Simulation summary

r2SCAN meta-GGA predicts that a phosphorus-for-magnesium substitution (P_Mg) in cubic Zn7MgSe8 [F-43m] (atomically ordered alloy) has a Bader charge of the P atom in charge state +3 of 0.52 e, a Bader charge of the P atom in charge state +2 of 0.47 e, a Bader charge of the P atom in charge state +1 of 0.47 e, a Bader charge of the P atom in charge state 0 of 0.28 e and a Bader charge of the P atom in charge state -1 of 0.06 e.